Computed values

PBEsol gives N migration along the Σ5 (210)[001] symmetric tilt grain boundary in fcc Rh (remark: the same calculation in r2SCAN missed its lab check) a segregation energy from its most stable site in bulk Rh (negative if bound) of -1.23 eV.